When a free-standing (111) film of 2 cation layers cut from polar orthorhombic (Pca21) HfO2 (polar axis c, with 1 × (OH⁻ added on the positive face and H⁺ added on the negative face) per 45 Å² cell) is calculated with HSE06 on r2SCAN+rVV10 geometries (remark: not checked against measurements; sensitive to the arrangement of H; the k-mesh can miss a band edge), the ionization energy (IE) of the surface toward which the polarization points is 7.80 eV, the IP (P⁻ surface) is 6.98 eV, the electron affinity (positive polarization face) is 2.24 eV, the EA of the negatively polarized surface is 1.41 eV and the theoretical E_gap (counting any surface states) is 5.57 eV.
We ran HSE06 on r2SCAN+rVV10 geometries on a free-standing (100) slab of polar orthorhombic (Pca21) ZrO₂ with 4 cation layers (clean slab with relaxed in-plane lattice vectors, areas from the initial (as-cut) cell, polar axis along [001]) (remark: not checked against measurements; the k-mesh can miss a band edge) and found that its ionization energy of the surface with the higher vacuum level is 8.15 eV, its ionization potential (IP) at the face with the lower vacuum level is 7.73 eV, its electron affinity χ on the side with the higher vacuum level is 3.70 eV, its electron affinity of the surface with the lower vacuum level is 3.28 eV and its theoretical E_gap (counting any surface states) is 4.45 eV.
We ran r2SCAN+rVV10 on a free-standing (001) film of 6 cation layers cut from anatase (I41/amd) TiO2 (2×2 cell, with 3 HCl taken up on each face per 57 Å² cell) (remark: not checked against measurements; sensitive to the arrangement of H; the k-mesh can miss a band edge) and found that its ionization energy of the surface with the higher vacuum level is 7.81 eV, its ionization potential (IP) at the face with the lower vacuum level is 7.77 eV, its electron affinity χ on the side with the higher vacuum level is 5.87 eV, its electron affinity of the surface with the lower vacuum level is 5.84 eV and its theoretical E_gap (counting any surface states) is 1.94 eV.
We ran r2SCAN+rVV10 on a freestanding (110)-oriented tetragonal Hf₀.₅Zr₀.₅O₂ (P42/nmc) thin film with a thickness of 6 cation layers (indexed with a = 3.6 Å, b = 3.6 Å, c = 5.2 Å, alternating Hf/Zr layers, coverage of 2 NH₃ per 26 Å² surface cell on each side) (remark: the same calculation in HSE06 missed its lab check; it may have no barrier to the lower form; sensitive to the arrangement of H; only metastable; the k-mesh can miss a band edge) and found that its mean bulk-based ionization potential (IP) of the top and bottom surfaces is 5.58 eV.
We ran one-shot HSE06 on r2SCAN+rVV10 orbitals and geometries on a substrate-free film of 6 cation layers cut parallel to (101̄0) from a wurtzite-type ZnO crystal (P63mc) (ε_∥ = +2% (biaxial), no surface passivation) (remark: not checked against measurements; the k-mesh can miss a band edge) and found that its mean IE of the two faces is 7.01 eV, its average electron affinity (EA) of the top and bottom surfaces is 4.51 eV and its theoretical E_gap (counting any surface states) is 2.50 eV.